Computed values

We ran PBEsol on tetragonal MgZnS₂ (P4̄m2) (with +1.5% equibiaxial strain applied parallel to (001)) and found that its lattice constant a is 3.940 Å and its c lattice constant is 5.423 Å.
We ran r2SCAN on Na substituting for K (site 4 of 4) in K4SnO4 (P-1) (1 in 16) and found that its lattice constant a is 6.486 Å, its unit cell dimension b is 6.434 Å, its c lattice constant is 9.712 Å, its mean distance between the dopant and its 5 nearest neighbours is 2.602 Å and its relative change in volume per atom is -1.615 %.
When a two-dimensional (2D) nanosheet of TiS₂I₂ is calculated with r2SCAN, the lattice constant a is 7.184 Å, the unit cell dimension b is 11.90 Å and the thickness d from the bottommost to the topmost atom is 3.845 Å.
When monoclinic LiO₂ (P2₁/c) is calculated with PBEsol, the lattice constant a is 4.584 Å, the unit cell dimension b is 4.753 Å and the c lattice constant is 6.444 Å.
When Cl substituting for O (ClO) (next to 3 Ir) in rhombohedral MoIr₃O₈ (R3̄) (1/16 substitution) is calculated with r2SCAN, the lattice constant a is 7.125 Å, the c lattice constant is 8.416 Å, the mean distance between the dopant and its 3 nearest neighbours is 2.201 Å and the relative change in volume per atom is 3.703 %.
We ran r2SCAN on As substituting for S (site 1 of 2) in Pb5S2SeTe2 (C2) (1 in 6) and found that its lattice constant a is 7.645 Å, its unit cell dimension b is 22.16 Å, its c lattice constant is 4.373 Å, its mean distance between the dopant and its 6 nearest neighbours is 2.990 Å and its relative change in volume per atom is -0.248 %.
We ran r2SCAN on I substituting for S (IS) (next to 4 Hg) in orthorhombic Hg₃ZnS₂Se₂ (Pmm2) (1/8 substitution) and found that its lattice constant a is 4.178 Å, its unit cell dimension b is 8.515 Å, its c lattice constant is 6.018 Å, its mean distance between the dopant and its 4 nearest neighbours is 3.078 Å and its relative change in volume per atom is 3.344 %.
When orthorhombic WTi₂VO₈ (Cmmm) is calculated with r2SCAN (remark: not the ground state), the lattice constant a is 6.523 Å, the unit cell dimension b is 6.603 Å, the c lattice constant is 5.939 Å, the theoretical density is 5.953 g/cm³, the average nearest-neighbour interatomic distance is 1.930 Å and the shortest nearest-neighbor distance is 1.911 Å.
We ran r2SCAN on CuBS2 (P21) and found that its lattice constant a is 3.921 Å, its unit cell dimension b is 4.744 Å, its c lattice constant is 6.795 Å, its theoretical density is 3.641 g/cm³, its average nearest-neighbour interatomic distance is 1.921 Å and its conventional unit cell angle β is 92.23 °.
When cubic LiTcF₆ (Fm3̄m) is calculated with r2SCAN, the lattice constant a is 7.718 Å.
When Sc substituting for Ta (ScTa) in trigonal TaNbMo₂C₂ (P3m1) (1/4 substitution) is calculated with r2SCAN, the lattice constant a is 3.098 Å, the c lattice constant is 9.587 Å, the mean distance between the dopant and its 3 nearest neighbours is 2.242 Å and the relative change in volume per atom is 0.777 %.
We ran r2SCAN on Y substituting for Ag (YAg) in L12 Pt₃Ag (Pm3̄m) (1/8 substitution) and found that its lattice constant a is 3.987 Å, its mean distance between the dopant and its 12 nearest neighbours is 2.852 Å and its relative change in volume per atom is 1.396 %.
When trigonal Ga₄Al₄TeSe₇ (P3m1) is calculated with r2SCAN+D3(BJ), the lattice constant a is 3.792 Å and the c lattice constant is 32.67 Å.
When tetragonal WCr₃ (P4/mmm) is calculated with r2SCAN (remark: doubtful), the lattice constant a is 4.228 Å and the c lattice constant is 2.989 Å.
We ran r2SCAN on Si substituting for C (SiC) in tetragonal CsAgC₂ (P4₂/mmc) (1/16 substitution) and found that its lattice constant a is 5.312 Å, its c lattice constant is 8.622 Å, its mean nearest-neighbor distance dNN of the dopant site is 1.655 Å and its relative change in volume per atom is 0.342 %.
We ran r2SCAN on Ba substituting for Rb (BaRb) in rhombohedral Rb₂CdSnCl₆ (R3̄) (1/8 substitution) and found that its lattice constant a is 7.671 Å, its c lattice constant is 18.11 Å, its mean distance between the dopant and its 9 nearest neighbours is 3.355 Å and its relative change in volume per atom is 1.111 %.